compound & system & functional & min. d(C–W), adsorbate C to surface W [Å] \\
\hline
hexafluorobutadiene adsorbed on W(110), with half a layer of O in threefold hollows (2×1) & coverage 0.88 per nm², intact & rev-vdW-DF2 & 2.22 \\